When the point defect As<sub>Al</sub> in wurtzite aluminium nitride (space group P6<sub>3</sub>mc, #186) (charge -3, spin 1/2, about C1 symmetry, nucleus: Al with 4 N at 1.81 to 1.90 Å, 3.22 Å from the atom with the most spin) is calculated with PBEsol on HSE06 geometries (remark: this charge is never the stable one), the quadrupole coupling constant C<sub>Q</sub>(²⁷Al) is -4.79 MHz and the N↑ − N↓ in the atom's Voronoi cell is 0.008 electrons.
We ran PBEsol on HSE06 geometries on Si on Al's site next to a vacancy of O in alpha-Al2O3 (space group R-3c) (charge 0, spin 1/2, about C1 symmetry, nucleus: Al with 5 O at 1.87 to 2.05 Å, 3.11 Å from the atom with the most spin) (remark: this charge is never the stable one) and found that its quadrupole coupling constant C<sub>Q</sub>(²⁷Al) is 4.67 MHz and its N↑ − N↓ in the atom's Voronoi cell is 0.198 electrons.